Simulation summary

compound, space group, system, theory, result
(101) IrRu2Si3 surface, P4/mmm, d_slab = 8.4 Å, r2SCAN+SOC, workfunction 4.54 eV
MgInBi, F-43m, "(110) surface, 5.0 Å film", hybrid DFT (HSE06), IP 3.69 eV
(010) Ir5Mn surface, Cmmm, d_slab = 17.0 Å, DFT (r2SCAN), magnetic moment 0.39 μ_B/atom
MgSc3Fe2, P4/mmm, "(110) surface, 8.8 Å film", PET-OMat-S (machine-learned potential), surface energy σ 1.31 J/m^2
(11-20) In2Mg2Sr2Ba surface, R-3m, d_slab = 7.8 Å, DFT (r2SCAN), average nearest-neighbour interatomic distance 3.211 Å; film thickness (nucleus to nucleus) 6.357 Å; separation of the closest pair of atoms 2.926 Å
Pd3Ta, -, "(10-10) thin film, approximately 14 Å in thickness, {10-10}-oriented in the parent hexagonal frame, gold in place of the outermost palladium", HSEsol, density of electronic states g(E) within roughly 0.2 eV on either side of the Fermi level 0.444 states/eV per atom
Ca2Pt2Ga, P-1, "Al substituting for Ga, 1 in 6", PET-OMAD-S (machine-learned potential), substitution energy -0.16 eV
Pd3Nb, P63/mmc, -, hybrid DFT (HSE06), second-order elastic constant C33 364.2 GPa; second-order elastic constant C44 65.25 GPa; isotropic Poisson ratio (VRH) 0.313; polycrystalline longitudinal elastic wave velocity vl 5.478 km/s; vt (polycrystal) 2.856 km/s; Debye temperature from elastic wave velocities 384.3 K